Computed values

With r²SCAN, we obtain for ruthenium at the aluminum position in B3 aluminium arsenide (charge +1) a Ru displacement from the ideal lattice site of 0.01 angstrom.